First-principles data

DFT-r2SCAN predicts that Al25N27Y2 (P3m1) has an elastic shear modulus of 124 GPa and an E of 309 GPa.
r2SCAN+rVV10 gives In3AlS6 (I41/amd) a formation energy of -0.9 eV per atom.